DFT results

double perovskite strontium nickel molybdate (space group I4/m) by r2SCAN → shear modulus 61 GPa, Young's modulus of elasticity 162 GPa
LuAG (space group Ia-3d) by r2SCAN → electron polaron level depth (E_CBM − ε_pol) 1.20 eV, energy gain on self-trapping of an excess electron 0.24 eV
CoBaN (space group Pnma) by r2SCAN → calculated smallest valence-to-conduction band separation at the same k-point 0.26 eV
MgPbSr3O6 (space group R-3c), no spin by r2SCAN → calculated bandgap energy 1.9 eV